Computed values

With DFT-HSE06, we obtain for Ba<sub>4</sub>La<sub>2</sub>Cu<sub>2</sub>O<sub>9</sub> (space group #118) a calculated minimum direct band gap of 3.55 eV.

Calculations on HfZr<sub>2</sub>Pd (space group #123) with DFT-r2SCAN yield a resistivity–mean free path product along the worst axis of 13.8 ×10⁻¹⁶ Ω m².

With r²SCAN+rVV10 shifted to the HSE06 gap, we obtain for TeSe<sub>2</sub>O<sub>6</sub> (space group #146) a calculated offset of the absorption onset above the band gap of 0.02 eV, an absorption threshold for vertical transitions at α = 10 μm⁻¹ of 2.93 eV, a linear absorption coefficient (direct transitions, 589 nm) of 0.00 per μm and a maximum theoretical PV efficiency for a 0.5-micrometer-thick absorber (direct absorption only) of 16.4 %.

With DFT-r2SCAN, we obtain for SrAg<sub>5</sub>Ga<sub>7</sub> (space group #44) an electric field gradient V<sub>zz</sub> at Sr of -1.22 ×10²¹ V/m², an asymmetry parameter η of the Sr EFG tensor of 0.64, a magnitude of e²qQ/h at the Sr site of 8.99 MHz and a frequency of the uppermost Sr NQR line of 1.45 MHz.

With DFT-r2SCAN, we obtain for Ir<sub>4</sub>Zn<sub>2</sub>GaGe (space group #123) a DOS(E<sub>F</sub>) (with SOC) of 0.17 per eV per atom.

With DFT-r2SCAN, we obtain for Nb<sub>4</sub>SnC<sub>2</sub>Sb (space group #187) an elastic constant C<sub>11</sub> of 260 GPa, an elastic constant C<sub>12</sub> of 108 GPa, an elastic constant C<sub>13</sub> of 135 GPa, an elastic constant C<sub>33</sub> of 275 GPa and an elastic constant C<sub>44</sub> of 104 GPa.

With DFT-r2SCAN, we obtain for Cu8O7 (space group I-4m2) a d ln M/d ln V of 0.17 and a K of 126 GPa.

With DFT-r2SCAN, we obtain for Y<sub>2</sub>Ni<sub>2</sub>Au (space group #65) an unscreened free-carrier plasma energy ħω_p of 4.57 eV, a lowest unscreened intraband plasma energy over electric-field directions of 4.45 eV, a lowest plasmon energy ħω_pl of 12.50 eV, a −Re(ε)/Im(ε) at a wavelength of 633 nm of 0.27, a solar absorptance of an opaque sample of 40 % and a visible light transmittance of a 10 nm film of 28 %.

Calculations on Cs<sub>4</sub>Y<sub>3</sub>ScTe<sub>8</sub> (space group #166) with r²SCAN+rVV10 yield an average QTAIM atomic volume of Cs of 39.5 Å3, an average QTAIM atomic volume of Y of 16.6 Å3, an average QTAIM atomic volume of Sc of 12.5 Å3 and an average QTAIM atomic volume of Te of 48.6 Å3.

Calculations on TiCoPt<sub>2</sub> (space group #123) with DFT-r2SCAN yield a DOS(E<sub>F</sub>) (with SOC) of 0.24 per eV per atom and a cohesive energy including spin-orbit coupling of 5.64 eV atom⁻¹.

Calculations on AmS<sub>2</sub>O<sub>9</sub> (space group #2) with r²SCAN shifted to the HSE06 gap yield a real part of the refractive index at 589 nm with the electric field 9° off the b axis of 1.74, a refractive index n at 40° from [100] (λ = 589 nm) of 1.83 and a principal index of refraction at λ = 589 nm with vibration direction 49° from c of 1.91.

With DFT-r2SCAN, we obtain for Li<sub>4</sub>SeS (space group #141) an electron band mass of 0.39 m_e.

With DFT-r2SCAN, we obtain for Na6UMo4O18 (space group P-1) a density-of-states mass of conduction electrons of 28 m_e, a N<sub>C</sub> (300 K) of 3.8e+21 per cm³, an energy separation between the two lowest conduction bands of 0.00 eV, an effective mass of a hole (m*<sub>h</sub>) of 29 m_e, a hole DOS mass m<sub>dh</sub> of 14 m_e and a hole effective density of states (Nv) at 300 K of 1.4e+21 per cm³.

With DFT-r2SCAN, we obtain for orthorhombic UCe2S5 (space group Pnma, no. 62) a ΔH<sub>f</sub> of -2.2 eV atom⁻¹.

With DFT-r2SCAN, we obtain for Ni<sub>4</sub>Zn<sub>3</sub>Al (space group #123) an average QTAIM atomic volume of Ni of 13.5 Å3, an average QTAIM atomic volume of Zn of 11.3 Å3 and an average QTAIM atomic volume of Al of 5.3 Å3.

With DFT-r2SCAN, we obtain for Ti<sub>5</sub>Al<sub>2</sub> (space group #12) a mean Bader charge on titanium atoms of 0.44 e and a mean Bader charge on aluminum atoms of -1.09 e.

Calculations on ErAl2 (space group Fd-3m) with DFT-r2SCAN yield a Fermi-level DOS projected onto Er 5d orbitals (per eV per Er atom) of 1.04 and a Fermi-level DOS projected onto Al 3p orbitals (per eV per Al atom) of 0.34.

With DFT-r2SCAN, we obtain for Ti5Sn3B (space group P63/mcm) a first-neighbor distance r(Ti–B) of 2.27 Å, a d<sub>NN</sub>(Ti–Ti) of 2.71 Å and a first-neighbor distance r(Ti–Sn) of 2.80 Å.

Calculations on Ba<sub>2</sub>PtIn<sub>2</sub> (space group #12) with DFT-r2SCAN yield a 5p orbital population per Ba atom (occupied states) of 5.9, a barycentre of the filled part of the Ba 5p band referenced to the Fermi energy of -14.00 eV, a 5d orbital population per Pt atom (occupied states) of 9.2, a barycentre of the filled part of the Pt 5d band referenced to the Fermi energy of -2.94 eV, a 5s orbital population per In atom (occupied states) of 1.5 and a barycentre of the filled part of the In 5s band referenced to the Fermi energy of -5.19 eV.

Calculations on CsCu<sub>2</sub>F<sub>5</sub> (space group #14) with DFT-r2SCAN yield an electron band mass of 14.00 m_e.

Calculations on ScAgPo<sub>2</sub> (space group #164) with DFT-HSE06 yield a calculated energy band gap of 0.7 eV.

Calculations on RbTl2CuCl5 (space group I422) with r²SCAN+U+rVV10 yield a cell volume per atom of 28 Å³ per atom.

Calculations on C<sub>12</sub>H<sub>9</sub>ClMnN<sub>8</sub> (space group #2) with DFT-r2SCAN yield an average on-site plus induced spin moment μ<sub>s</sub> per Mn of 4.96 μB.

Calculations on CsCrVI<sub>6</sub> (space group #149) with r²SCAN+U+rVV10 yield an average QTAIM atomic volume of Cs of 40.4 Å3, an average QTAIM atomic volume of Cr of 11.8 Å3, an average QTAIM atomic volume of V of 13.1 Å3 and an average QTAIM atomic volume of I of 46.7 Å3.

Calculations on TaMn2Ni9 (space group P4/mmm) with DFT-r2SCAN yield an interband ε<sub>2</sub> at 3 eV of 21 and an interband ε<sub>2</sub> at 5 eV of 7.3.

With DFT-r2SCAN, we obtain for C<sub>20</sub>H<sub>10</sub>F<sub>8</sub>O<sub>4</sub> (space group #2) an E<sub>g</sub> (r2SCAN, no SOC) of 2.46 eV.

With DFT-r2SCAN, we obtain for Nb<sub>2</sub>Cu<sub>3</sub>Al (space group #194) a G of 80.0 GPa, a Young's modulus of 208 GPa, a Poisson's ratio σ of 0.30, a crystal density of 7.94 g/cm³, a K of 175 GPa and a universal anisotropy index A^U of 0.09.

With DFT-r2SCAN, we obtain for YNb<sub>2</sub>Pd<sub>9</sub> (space group #139) an electric field gradient V<sub>zz</sub> at Y of -3.78 ×10²¹ V/m², an asymmetry parameter η of the Y EFG tensor of 0.00, an electric field gradient V<sub>zz</sub> at Nb of -4.33 ×10²¹ V/m², an asymmetry parameter η of the Nb EFG tensor of 0.00, a magnitude of e²qQ/h at the Nb site of 33.5 MHz and a frequency of the uppermost Nb NQR line of 5.58 MHz.

With DFT-r2SCAN, we obtain for SrNbF<sub>7</sub> (space group #11) a mean Bader charge on strontium atoms of 1.78 e, a mean Bader charge on niobium atoms of 3.16 e and a mean Bader charge on fluorine atoms of -0.71 e.

Calculations on Sc5Rh4Ag (space group P4/mmm) with DFT-r2SCAN yield a mean imaginary part of the interband dielectric function from 800 to 2500 nm of 40.

Calculations on CaNbIr (space group #129) with DFT-r2SCAN (remark: metallic, and in good metals electrons carry most of the heat) yield a K/μ of 2.51, a longitudinal wave velocity of 4.19 km s⁻¹, a transverse acoustic velocity of 2.14 km s⁻¹, an average sound velocity of 2.39 km s⁻¹, a Debye temperature (Θ<sub>D</sub>) of 249 K and a minimum phonon thermal conductivity of 0.58 W m⁻¹ K⁻¹.

With r²SCAN+rVV10, we obtain for Cs<sub>2</sub>SrEuBi<sub>2</sub> (space group #115) a conduction-band effective mass parallel to the ab plane of 0.23 m_e and an effective mass of electrons along the crystallographic c axis of 0.30 m_e.